Simulation summary

PBEsol+DMFT run on SrPd2B2 (space group Fddd) finished: largest long-lived d-shell local moment in the paramagnetic state = 0.023 Bohr magnetons, largest equal-time local magnetic moment of any d shell = 0.862 Bohr magnetons, ratio of the quasiparticle effective mass to the band mass = 1.011
r2SCAN meta-GGA run on Na₂MgZnF₆ (space group R3) finished: ΔHf = -3.12 eV per atom
DFT (PBEsol) run on Mn₁₄CrCo (space group P4/mmm), under 4 GPa pressure finished: atomic volume = 10.2 Å³ per atom
r2SCAN+rVV10 run on MgCoNi₃O₈ (space group R-3m), -1.5% (11-20) biaxial strain finished: density of electronic states g(E) within roughly 0.4 eV on either side of the Fermi level = 0.621 states/eV per atom, E(ε) − E(0) = 3.525 meV/atom, ⟨σ∥⟩ (tension positive) = -3.914 GPa